crystal & symmetry & method & result \\
\hline
Pb15RuTe24 & P1 & HSE & calculated electronic band gap 0.77 eV \\
GaAl15Si8Se8 & C2 & r2SCANh & heat of formation -0.39 eV per atom \\